Computed values

1T-SiTe$_2$, -1% uniaxial strain parallel to [11-20]; BEEF-vdW (remark: without LO-TO splitting); ω$_{max}$(Γ) 297 cm⁻¹
rhombohedral AlGaBa$_2$ (R3m, rhombohedral), +4.5% biaxial (0001) strain at constant perpendicular cell length; HSE06 (remark: without LO-TO splitting); ω$_{max}$(Γ) 254 cm⁻¹
AuAgF6 (R-3); r²SCAN (remark: without LO-TO splitting); ω$_{max}$(Γ) 582 cm⁻¹
CoMoN2 (P63/mmc), on the lattice of CdMoN2; HSE06 (remark: without LO-TO splitting); ω$_{max}$(Γ) 649 cm⁻¹
cubic Laves phase Pt$_2$La; HSE06 (remark: without LO-TO splitting); ω$_{max}$(Γ) 201 cm⁻¹
trigonal BaPBiO$_6$ (P312, trigonal); r2SCAN+D3(BJ)-ATM (remark: without LO-TO splitting); ω$_{max}$(Γ) 717 cm⁻¹
Ga2InAsSb2 (Imm2), +4.5% uniaxial strain along [001], other dimensions held; r²SCAN (remark: without LO-TO splitting); ω$_{max}$(Γ) 220 cm⁻¹
orthorhombic TaB (Cmcm, orthorhombic), +0.75% uniaxial strain parallel to [001]; PBEsol (remark: without LO-TO splitting); ω$_{max}$(Γ) 590 cm⁻¹
orthorhombic Hg$_4$Se$_3$S (Amm2, orthorhombic), -3% uniaxial strain parallel to [010]; r²SCAN (remark: without LO-TO splitting); ω$_{max}$(Γ) 233 cm⁻¹
trigonal GeGaAsSe (P3m1, trigonal); rev-vdW-DF2 (remark: without LO-TO splitting); ω$_{max}$(Γ) 300 cm⁻¹
γ-H$_4$NBr, -0.75% uniaxial strain parallel to [100]; PBEsol+D3 (remark: without LO-TO splitting); ω$_{max}$(Γ) 3089 cm⁻¹; vs experimental value: unstrained H4NBr (phase II, disordered cubic (CsCl type), P-43m): highest zone-centre phonon = 3135 cm⁻¹ (single crystal, 300 K, F2 N-H stretch (nu3), highest Raman-active fundamental, Raman scattering)
tetragonal Zn$_6$AuPdIr$_4$ (I4/mmm, tetragonal), +2% uniaxial strain parallel to [001]; PBEsol (remark: without LO-TO splitting); ω$_{max}$(Γ) 238 cm⁻¹